We ran HSE06 on rhombohedral In<sub>2</sub>Ga<sub>3</sub>AsBi<sub>4</sub> (No. 160) (in the unit cell of In<sub>2</sub>Ga<sub>3</sub>AsSb<sub>4</sub>) and found that its calculated electronic band gap is 0.00 eV.

We ran LDA on tetragonal NiAgTe (No. 129) (in the unit cell of NiCuTe) and found that its average DOS within approximately ±0.2 eV of the Fermi level is 0.376 states/eV per atom.

We ran Hartree-Fock on PbSn3Te3Se (Amm2) (remark: doubtful: it includes the strain energy of another functional's geometry) and found that its mixing enthalpy with respect to Cmmm PbSn<sub>3</sub>Te<sub>4</sub> and Cmmm PbSn<sub>3</sub>Se<sub>4</sub> is -29.45 meV per atom.

When orthorhombic PtAu (No. 59) is calculated with r2SCAN, the average DOS within approximately ±0.2 eV of the Fermi level is 0.944 states/eV per atom, the mean carrier speed at the Fermi energy is 3.775 10⁵ m/s, the free-carrier plasma energy averaged over all directions is 6.065 eV, the directionally averaged resistivity–mean free path product is 8.087 10⁻¹⁶ Ω m² and the total energy with respect to the CuPt structure type is 31.69 meV per atom.

When hexagonal Nb<sub>3</sub>CoAl<sub>3</sub>Ge<sub>2</sub> (No. 189) is calculated with PBEsol, the bulk modulus is 170 GPa.

We ran vdW-DF2 on monoclinic AlInGaBAs<sub>4</sub> (No. 6) (6 GPa) and found that its atomic volume is 22.0 A^3/atom.

We ran OFR2 on tetragonal PtPdNi<sub>2</sub>Si<sub>2</sub> (No. 99) (+1.6% [001] uniaxial strain, lateral dimensions fixed) and found that its calculated electronic band gap is 0.00 eV.

When tetragonal RhCu<sub>5</sub> (No. 123) is calculated with r2SCAN, the room-temperature resistivity is 7.1 uOhm cm.

We ran PET-MAD-S 1.6 (machine-learned potential) on orthorhombic WRh<sub>2</sub>Cu (No. 69) and found that its atomic volume is 13.7 A^3/atom.

When orthorhombic Sr<sub>2</sub>C<sub>3</sub> (No. 58) is calculated with PBEsol (remark: doubtful), the CBM effective mass is 0.65 m_e.

We ran PET-MAD-S 1.6 (machine-learned potential) on hexagonal InGaAlN<sub>3</sub> (No. 186) and found that its minimum optical phonon frequency ω<sub>min</sub> at the Γ point (imaginary modes negative) is 57.12 1/cm, its isotropic average of the lattice thermal conductivity tensor at 300 K is 73.51 W m⁻¹ K⁻¹, its κ<sub>L</sub> perpendicular to c at 300 K is 83.25 W m⁻¹ K⁻¹, its lattice thermal conductivity in the c direction at 300 K is 54.03 W m⁻¹ K⁻¹ and its Tr(κ<sub>L</sub>)/3 at 300 K with zero isotopic mass variance is 75.49 W m⁻¹ K⁻¹.

We ran BEEF-vdW on cubic Na<sub>3</sub>AuO (No. 221) and found that its formation energy from the elements is -0.95 eV/atom.

When TaNbMo4 (P-3m1) is calculated with r2SCAN, the a is 4.499 angstrom, the lattice parameter c is 5.584 angstrom, the D<sub>calc</sub> is 11.16 g/cc and the average nearest-neighbour interatomic distance is 2.752 angstrom.

When RbIrSe2 (R3m) is calculated with LDA (remark: doubtful: it includes the strain energy of another functional's geometry), the formation energy from the elements is -0.61 eV/atom.

When monoclinic Sc<sub>2</sub>AlN<sub>3</sub> (No. 12) ([010]–[100] shear strain: +1.5%) is calculated with PET-MAD-S 1.6 (machine-learned potential), the energy relative to the unstrained structure is 1.057 meV per atom and the shear stress is 2.188 GPa.

When monoclinic BaSrBeAs<sub>2</sub> (No. 8) is calculated with PET-MAD-S 1.6 (machine-learned potential), the S-wave velocity of the polycrystalline material is 2.396 km s⁻¹ and the θ<sub>D</sub> from elastic constants is 258.0 K.